DFT results

CdZnSSe (P3m1), neutral Se-on-S antisite, 36-atom cell, from the pure elements; DFT (PBE); defect formation energy 0.02 eV
Si2GeN4 (I-42d); DFT (PBE); ε∞ (isotropic average) 5.049; n∞ (orientational average) 2.247; optical birefringence (extraordinary minus ordinary) 0.001